First-principles data

| Crystal | Space group | Method | Mass per unit volume [g/cc] | Decomposition energy (negative if stable) [meV per atom] | Atomisation energy per atom [eV per atom] |
|---|---|---|---|---|---|
| magnesium tungsten nitride MgWN₂ | P6₃/mmc | r2SCAN | 10.13 | -198 | 5.89 |